[DFT (r2SCAN)] hexagonal-diamond Ge, +3% shear, axes [11̄00] and [0001]: energy relative to the unstrained cell = 2.865 meV/atom, shear stress = 1.334 GPa